First-principles data

HISS gives a sheet of Zr2SeTe3 in P-3m1 (2 layers) (remark: doubtful) a calculated smallest valence-to-conduction band gap at the same k-point of 0.207 eV. HSE06 gives a (100)-oriented KNOF2 surface in Pnma (10.3 Å slab) a calculated smallest valence-to-conduction band gap at the same k-point of 4.965 eV. HSE06 gives a (11-20)-oriented MgLaCuP2 surface in P3m1 (6.2 Å slab) a calculated smallest valence-to-conduction band gap at the same k-point of 1.284 eV. HSE06 predicts that a (010)-oriented ordered InP0.25As0.75 surface in Cm (8.5 Å slab) has a calculated smallest valence-to-conduction band gap at the same k-point of 1.586 eV.